Computed values

With r2SCAN+rVV10//rev-vdW-DF2, we obtain for NH3(a) → NH2(a) + H(a) on RuAl(110)-Al/Ru (remark: not checked against measurements; the slab's lower magnetic state isn't used) a ΔE_rxn (species adsorbed separately) of -0.36 eV.
Calculations on oxygen at the arsenic position adjacent to silicon at the aluminum position (OAs–SiAl) in zinc-blende AlAs (space group F-43m) (charge 0, atom: Si with 3 As at 2.44 Å, part of the defect) with HSE06 ΔSCF on r2SCAN geometries (remark: such values missed their lab check; one k-point can split like atoms by about 0.3 eV; the frozen core may make Si's shifts 10 to 20% too large) yield a Si 2p binding energy minus that of silicon substituting for aluminum in charge state +1 of -1.64 eV.
Calculations on C substituting for O, with H added, near the a-HfO2/a-InGaZnO4 interface (3.1 Å into the amorphous InGaZnO4 from interface 1) with r2SCAN meta-GGA (remark: one site in one model; includes a wider rearrangement of the stack; the passivant doesn't stay bonded at the defect; not checked against measurements) yield an Eb(H) at constant q = -1 (vs. free H atom, Eb > 0 means bound) of 4.32 eV.
With rev-vdW-DF2, we obtain for CH3CH(CH3)NCHCH3 adsorbed on Co/Si-terminated CoSi2(110) a ΔZPE_ads of 0.05 eV, a Bader charge on the adsorbate (net) of -1.26 e, a work-function difference between the surface with and without the adsorbate, one adsorbate per 1.21 nm² of -0.59 eV and a top harmonic vibrational frequency of the adsorbed species of 3028 cm-1.
With HSE06 on r2SCAN+rVV10 geometries, we obtain for (Be_Mg)_6 in wurtzite MgO, 16-f.u. cell (one quasi-random cell, stress-free) (remark: not checked against measurements; the rock-salt cell is probably only metastable; the rock-salt cell is far from its ideal form; the wurtzite cell's phonons weren't tested) a relative energy with respect to the NaCl-type structure of -58.4 meV per formula unit.
Calculations on SiH3(NiPr2) on the 2×1 Ge(100) surface, each dimer half OH- and half H-terminated, with the OH ends all on one side of the row (coverage 0.78 per nm², reacted: split into SiC6H17NO (with OH from the surface, unbound) and H (on Ge), 1 Si-H bond opened) with rev-vdW-DF2//r2SCAN+rVV10 (remark: not checked against measurements; other products may be lower) yield an adsorption energy of the reacted state relative to the gas-phase molecule (negative if exothermic) of -1.42 eV.
Calculations on a Cl atom (bonded to Nb; Cl-Nb 2.33 Å; one of 4 alike) of intact adsorbed NbCl5 on (OH + H)/Si(100)-(2×1) (one pair per dimer, all OH on one side of the row) (coverage 0.85 per nm²) with r2SCAN+rVV10 (remark: the surface is metastable, as it has a lower form) yield a vertical position with respect to the top non-H surface atom prior to adsorption of 2.7 Å.
Calculations on the band of the bend of OH bonded to two Al (mixed with the bend of OH bonded to two Al and Ti; the 3rd highest in wavenumber of 3 such; 2 modes per cell) at the reacting site after the step O-SiMe3* + TiCl4 → O-TiCl3* + SiMe3Cl (earlier: SiMe3(NMe2) binds at O-H and loses NMe2 as HNMe2) on hydroxylated α-Al2O3(0001), with 15.3 bridging OH per nm² (1.4 nm² cell) with r2SCAN+rVV10 (remark: such values missed their lab check in r2SCAN+rVV10; the product may have lower forms; less sure, as it couples to atoms that were held) yield an intensity-weighted average harmonic wavenumber of 823 cm-1 and a harmonic frequency with H replaced by D of 650 cm-1.
Calculations on Si–H bond breaking in the silicon cluster model Si(SiH3)(OH)2–H by the OH⁻ anion and N(CH3)4⁺ cation in aqueous solution (3 further explicit waters, etchant at 1 mol/L, its parts already together, associative path) with ωB97M-V/SMD//B3LYP-D4 (remark: this method missed its lab check; no saddle was found, so a constrained structure stands in for it) yield an electronic energy change from the separated reactants to the first transition state (forming the Si-O bond) of -50.6 kJ mol⁻¹.
With r2SCAN meta-GGA, we obtain for a Zn atom (with a share of the trapped electrons; neighbours O at 2.00, 2.04 and 2.13 Å; nearest metal Ga at 2.60 Å; 1.6 Å from the defect) at an O vacancy (charge 0; the missing O was bonded to 1 Ga and 2 Zn; nearest metals Ga at 1.5 Å, Zn at 1.6 Å, Zn at 2.5 Å, Ga at 3.2 Å and Ga at 3.5 Å) in Ga-Zn-O in the amorphous phase (Ga:Zn at. ratio 5:1) (remark: not checked against measurements; a learned potential made the glass; with the core hole its sign may differ) a Zn 1s binding energy shift in the initial-state approximation, relative to the Zn mean in the pristine film of 0.66 eV and an initial-state contribution to the Zn 1s binding energy shift, referenced to the same atom with no defect present of 0.83 eV.
With r2SCAN+rVV10, we obtain for initially bare bixbyite Y2O3(111), after adsorbing 3.1 HBr per nm² (1.94 nm² cell) (remark: a rebuilt layer, which a real surface needn't reach; from a provisional projection) a bond-averaged H-O ICOHP for added H atoms with O coordination number 1 of -9.33 eV and an ICOBI_avg (H–O) for added H with 1 H–O bonds of 0.81.
Calculations on a missing palladium atom (VPd) in Pd2Si (space group P-62m) (site of multiplicity 3 and symmetry m2m, lowest such form found) with r2SCAN meta-GGA (remark: the crystal distorts easily, so it may depend on the cell) yield a relaxation volume V_rel calculated with a supercell of 108 lattice sites of -2.7 Å³.
With TASK, we obtain for interstitial H near the interface of Hf0.5Zr0.5O2/SiO2 on Si(001) (0.7 Å into the amorphous SiO2 from interface 1, the upper (001) face of Si against SiO2, bonded to 2 Si at charge +1, bonded to 1 Si at charge -1) (remark: one site in one model; a metastable level in HSE06; its rebonding leaves an atom further out short of a bond; its depth differs with its charge; the same calculation in HSE06 missed its lab check) an Et − Ev (+1/0), Si of 0.83 eV.
With TASK on r2SCAN geometries, we obtain for diamond (space group Fd-3m) doped with 1.56 at.% substitutional antimony on carbon sites (2.8×10²¹ atoms/cm³) (periodic array of neutral dopants, at the undoped r2SCAN lattice, no spin-orbit coupling) (remark: the same calculation in HSE06 missed its lab check) a calculated Eg(charged) − Eg(neutral) for the undoped host with as many extra electrons in jellium of -0.019 eV, an electron optical effective mass (undoped host, same electron concentration, jellium background) of 0.403 m_0 and an unscreened ħω_p (undoped host, same electron count, jellium background) of 3.08 eV.
Calculations on a Si dangling bond with three Si back-bonds in the near-interface region of Si(001) covered by HfSiO4 (0.6 Å into the Si from interface 1, the upper (001) face of Si against HfSiO4, total charge 0, reaction: Si• + HCl → Si-Cl + H) with RPBE (remark: one path at one site in one model; not checked against measurements) yield a reaction energy from isolated reactants to isolated products of 1.69 eV.
With DD-PBE0 on HSE06 geometries, we obtain for chromium at the titanium position (CrTi) in anatase TiO2 (charge +2, spin 1, about Cs symmetry, nucleus: O with 2 Ti at 1.92 to 1.94 Å and 1 Cr at 2.06 Å, 2.06 Å from the atom with the most spin) (remark: a lower, rearranged state exists; the ground state is unsure) a ¹⁷O Fermi contact term of 0.12 MHz, a ¹⁷O dipolar hyperfine coupling T (A∥ = a_iso + 2T) of -3.27 MHz, a CQ(¹⁷O) of 2.40 MHz and an integrated spin magnetization in the atom's Voronoi volume of 0.027 electrons.
With r2SCAN ΔSCF on r2SCAN+rVV10 geometries, we obtain for a C atom (bonded to H and 2 C; one of 5 alike) of intact adsorbed aniline on hydroxylated hexagonal La2O3(0001) surface at a coverage of 10.0 OH nm⁻² (coverage 0.83 per nm²) (remark: its lab check passed, but had no case like this; one of several forms of this termination; the surface is metastable, as it has a lower form; a bond of the surface opens; a little less sure, as it converged slowly) a C 1s BE (vs. E_vac of the adsorbate-free surface, one-point calibration to experiment) of 288.93 eV.
With DFT (PBEsol), we obtain for P_Pt at the 60° 1/2⟨110⟩ dislocation in Pt (space group Fm-3m) (Burgers vector 1/2⟨110⟩, line along ⟨110⟩, glide plane (111), one defect per 8.3 Å of line) (remark: the same calculation in r2SCAN missed its lab check in other metals) a binding energy to the dislocation (positive = attractive) of 1.51 eV.
Calculations on the transition state of the gas-phase protolysis RuOClF3 + HCl → RuOCl2F2 + HF (singlet path) with ωB97X-D3(BJ) yield an incipient H–F bond distance of 1.33 Å and a Mayer's bond order for the nascent hydrogen-fluorine bond of 0.25.
With r2SCAN+rVV10, we obtain for Pca2₁ HfO2 with 6.25% Nd on cation sites, compensated by vacancies on 1.56% of O sites ((001) film at -2% biaxial strain, one quasi-random Hf30Nd2O63 cell, uniform polarization reversal with the polar and spacer layers swapping roles) (remark: 4f levels left out) an average volume per cation in the transition-state structure of 32.76 Å³ and a calculated band-gap energy (at the transition state) of 4.15 eV.
With PBEsol on rescaled r2SCAN geometries, we obtain for decohesion between adjacent (0001) planes in BeO (space group P63mc) (wurtzite structure, cut between atomic planes 1.65 Å apart, with Be outermost on one side and O on the other) (remark: not checked against measurements; may depend on the slab's thickness) a relaxed work of separation W_sep in the 1×1 surface cell (both surfaces combined) of 8.59 J/m2 and an ideal work of separation W_sep to create two unrelaxed surfaces of 9.32 J/m2.
Calculations on a Si atom (in Cl5Si2; bonded to 3 Cl and Si) of the adsorbed product of the step O-H* + Si2Cl6 → O-Si(SiCl3)Cl2* + HCl (SiCl3 = trichlorosilyl) on hydroxylated wurtzite ZnO(10-10) (OH_t 3.0 nm⁻², OH_br 3.0 nm⁻², H2O 3.0 nm⁻²) (coverage 0.75 per nm²) with PBEsol ΔSCF on r2SCAN+rVV10 geometries (remark: not checked against measurements; the product may have lower forms) yield a Si 2p3/2 BE shift (reference: Si attached to Si and 3 Cl in Si2Cl6 vapor) of -1.57 eV.
Calculations on bismuth at the scandium position (BiSc) in cubic Sc2O3 (on the 8a site with 6 O neighbours at a mean 2.12 Å) with r2SCAN meta-GGA yield a Q_Bader(Bi), q = +2 of 2.63 e, a Q_Bader(Bi), q = 0 of 1.93 e and a Q_Bader(Bi), q = -2 of 0.95 e.
Calculations on the splitting of the germanium model compound Ge(GeH3)(OH)2-GeH3 at the Ge-Ge bond by the OH⁻ anion in water (6 further explicit waters, etchant at 1 mol/L, associative path) with LC-ωPBE-D3(BJ)/SMD//B3LYP-D4 (remark: this method missed its lab check) yield a ΔG of the reactant complex vs. separated reactants (25 °C) of 3.7 kJ mol⁻¹, a Gibbs free energy of the first transition state (Ge-O bond formation and H transfer) relative to the separated reactants at 25 °C of 31.8 kJ mol⁻¹, a free-energy difference at 25 °C (first intermediate, an adduct, minus separated reactants) of 15.3 kJ mol⁻¹, a ΔG(TS2, Ge–Ge cleavage) vs. separated reactants at 25 °C of 72.9 kJ mol⁻¹, a second-intermediate free energy referenced to the free reactants (bond broken, entering group bonded to the centre, 25 °C) of 61.9 kJ mol⁻¹ and a Gibbs free energy of TS3 (H transfer) relative to the separated reactants at 25 °C of 74.3 kJ mol⁻¹.